DFT results

According to PET-OMat-S (machine-learned potential), Ag1 Ge1 Sc1 (#189) has a volume of 18.7 Å³ per atom.
According to PBE+D3, a two-dimensional (2D) nanosheet of Bi1 Sb1 Se3 (#160) (layer count 2) (remark: doubtful) has an electron affinity of 4.95 eV.
According to GGA-PBE, the neutral niobium vacancy (V_Nb) in Nb1 O8 Ta1 Y2 (#5) (simulation box of 48 atoms) has a computed widest gap near the Fermi level of 2.665 eV and a computed gap between filled and empty levels of 0.265 eV.
According to GGA-PBE, a (100)-oriented surface of alpha-cristobalite-like carbon dioxide (film thickness 8.2 Å) has a mean distance to the nearest neighbour of 1.311 Å, a distance between the film's outermost nuclei of 9.100 Å and a shortest distance between two atoms of 1.186 Å.